PBEsol predicts that a neutral vacancy on the Zn sublattice (V_Zn) in rhombohedral ZnMg4O5 (R-3m) (40-site supercell) has a calculated energy gap between occupied and unoccupied states of 0.000 eV.